DFT-LDA gives Al-doped m-ZrO2 (P21/c), 18.8 cat% Al, with 4.69% compensating O vacancies (stress-free, Zr26Al6O61 SQS supercell, one configuration) (remark: not checked against measurements) a shortest pseudocubic lattice parameter of 5.017 Å, a length of the middle pseudocubic axis of 5.088 Å and a max(a_pc, b_pc, c_pc) of 5.187 Å.